First-principles data

Compound	Space group	Method	Density of states within about 0.2 eV of the Fermi energy [states/eV per atom]
In$_2$B$_3$P$_4$As	R3m	HSE	0.153